DFT results

| Crystal | Case | Functional | Remark | Vertical level above valence band of Si (charge -1 to -2) [eV] | Relaxation energy after the vertical transition (charge -1 to -2) [eV] | Mass-weighted displacement ΔQ between the charge states (-1/-2) [amu^½ Å] |
|---|---|---|---|---|---|---|
| interstitial oxygen near the interface between Si4O5N2 and Si(001) | 0.1 Å into the amorphous Si4O5N2 from interface 1, bonded to 2 Si at charge 0, bonded to 2 Si at charge -2 | DFT-HSE06 | one site in one model; a metastable level; its rebonding leaves an atom further out short of a bond; this method missed its lab check | 1.03 | 0.35 | 2.4 |